Simulation summary

- low-density amorphous InGaZnO4 (5.53 g/cm³), O atom (bonded to 1 Ga and 2 Zn; 3.08 Å from the defect) at an O vacancy holding two H (charge 0; as two H on metals; the missing O was bonded to 1 In, 1 Ga and 1 Zn; nearest metals Zn at 2.6 Å, In at 2.6 Å, Ga at 2.7 Å, Zn at 2.9 Å and Zn at 3.2 Å): LAK on r²SCAN geometries (remark: such values missed their lab check; a learned potential made the glass) C_Q (e²qQ/h) of ¹⁷O 4.05 MHz